Computed values

Crystal  Symmetry  Theory  Bulk modulus [GPa]
hexagonal Sc<sub>2</sub>SbBi  P6<sub>3</sub>/mmc  DFT (LDA)  73
trigonal V<sub>2</sub>ZrS<sub>5</sub>Te  P3m1  rVV10  42
Mg2ZnCd3O6  P1  DFT (PBEsol)  114
tetragonal In<sub>4</sub>P<sub>2</sub>AsSb  P-4m2  DFT (r2SCAN)  58
orthorhombic PdSn<sub>2</sub>  Pnnm  DFT (PBEsol)  89
tetragonal KTlH<sub>2</sub>Br<sub>4</sub>  I422  PET-MAD-S 1.6 (machine-learned potential)  15
monoclinic W<sub>4</sub>S<sub>6</sub>TeSe  Cm  PET-MAD-S 1.6+D3(BJ) (machine-learned potential)  54
RbKAuAs  P21/m  MACE-MPA-0 (machine-learned potential)  19
rhombohedral Y<sub>2</sub>ZnGeO<sub>6</sub>  R3  SevenNet-0 (machine-learned potential)  115
tetragonal TiVCo<sub>2</sub>Sb<sub>2</sub>  P-4m2  MACE-MPA-0 (machine-learned potential)  165
GaAl3N3P  Cm  hybrid DFT (HSE06)  154
Bi6WO12  R-3  DFT (PBEsol)  90
rhombohedral Ca<sub>4</sub>N<sub>2</sub>HI  R-3m  PBE0+SOC  54
trigonal KSrBiI<sub>6</sub>  P312  MACE-MPA-0 (machine-learned potential)  8
TiIrGa5  P4/mmm  DFT (PBEsol)  123
La3Ni2Au  P4/mmm  HISS  68